DFT results

an O vacancy with added 2 H near the interface of amorphous Al2O3 on amorphous SiO2, 0.6 Å into the amorphous Al2O3 from interface 1 / TASK (remark: one site in one model; includes a wider rearrangement of the stack; the same calculation in HSE06 missed its lab check) / Fermi level above the amorphous Al<sub>2</sub>O<sub>3</sub> VBM at which charge states +2 and 0 have equal formation energy 2.17 eV